DFT results

Task: estimate the HSE result for a vacancy of O next to interstitial H in Cu2O (Pn-3m) (remark: the atom fills the vacancy; shallow levels aren't counted).
Answer: highest stable q 1 e

Task: estimate the r²SCAN result for the (101) surface of PtP2O6 (Pmna) (ending in half a plane of O over O and P).
Answer: filled surface-state position with respect to the VB maximum 0.26 eV, surface LUMO depth below the bulk conduction band minimum 1.57 eV and mean tensile surface stress (τ11 + τ22)/2 1.4 N/m

Q: What does r²SCAN+rVV10 give for Cd3SnCl8 (R-3m, No. 166)?
A: The E_above_hull is 37 meV per atom, the E_coh is 2.84 eV atom⁻¹, the theoretical density is 3.95 g/cc and the energy of formation including the spin-orbit interaction is -1.335 eV atom⁻¹.

Task: estimate the r²SCAN+rVV10 result for the (10-11) Na4CdP2 surface (R-3m, No. 166) (top layer Na, then Na and P).
Answer: perpendicular relaxation of the outermost sodium atoms away from the slab's central plane -0.02 angstrom